[DFT (r2SCAN)] Ga2Tb [P6/mmm]: optical dielectric constant (real part, 633 nm) = 5.4, imaginary dielectric function ε2(633 nm) = 11
[DFT (r2SCAN)] Sc6Ru5As [Immm]: optical dielectric constant (real part, 633 nm) = 1.1, imaginary dielectric function ε2(633 nm) = 14
[DFT (r2SCAN)] filled skutterudite Os4BaSb12: optical dielectric constant (real part, 633 nm) = 26, imaginary dielectric function ε2(633 nm) = 9.4
[r2SCAN+rVV10] Zn3Sr4Sb8 [I-42m]: optical dielectric constant (real part, 633 nm) = 1.4, imaginary dielectric function ε2(633 nm) = 2.6
[DFT (r2SCAN)] Mg2NiIr3Sn4 [P-4m2]: optical dielectric constant (real part, 633 nm) = -6.2, imaginary dielectric function ε2(633 nm) = 21
[r2SCAN+rVV10] Y6Ge2SiTe3 [C2/m]: optical dielectric constant (real part, 633 nm) = 6.0, imaginary dielectric function ε2(633 nm) = 11
[r2SCAN+rVV10] MgY2Se [R-3m]: optical dielectric constant (real part, 633 nm) = 2.3, imaginary dielectric function ε2(633 nm) = 17
[DFT (r2SCAN)] IrHfSr2O6 [Fm-3m]: optical dielectric constant (real part, 633 nm) = 3.8, imaginary dielectric function ε2(633 nm) = 0.06